Computed values

When rhombohedral MnMgC₂O₆ (space group R3̄, No. 148) is calculated with B1WC, the calculated largest gap near EF is 4.843 eV, the calculated highest occupied to lowest unoccupied eigenvalue gap is 4.843 eV and the maximum atom-resolved spin moment is 4.589 Bohr magnetons.
We ran MEAM (force field) on the (112̄0) facet of rhombohedral Ni₄Pt₃ (space group R3m, No. 160) (6.6 Å film) and found that its γ_surf is 1.95 J/m².
We ran r2SCAN meta-GGA on NaSrRu2O6 (space group Pmc21) and found that its unit cell dimension a is 7.763 Å, its lattice constant b is 5.460 Å and its c is 5.456 Å.
We ran DD-RSH-CAM on rhombohedral AlCrGa₂O₆ (space group R3, No. 146) and found that its maximum atom-resolved spin moment is 2.656 Bohr magnetons.
When the (001) facet of orthorhombic Sn₃Nb₂ (space group Cmce, No. 64) (10.6 Å film) is calculated with HSE06 hybrid DFT (remark: doubtful: it includes the strain energy of another functional's geometry), the γ_surf is 1.48 J/m².
We ran MACE-MPA-0+D3(BJ) (machine-learned potential) on a P_{S} center (site 5 of 8) in trigonal Zn₅Mg₃S₈ (space group P3m1, No. 156) (1 in 24) and found that its ΔE_sub is 3.07 eV.
We ran HSE06 hybrid DFT on an As_{S} center (next to 4 Zn) in trigonal Zn₂MgS₃ (space group P31m, No. 157) (1 in 18) (remark: doubtful: it includes the strain energy of another functional's geometry) and found that its ΔE_sub is 2.97 eV.
When a neutral S interstitial in In5Te2SeS2 (space group C2/m) (30-atom cell) is calculated with r2SCAN meta-GGA, the largest displacement of a host atom is 0.742 Å.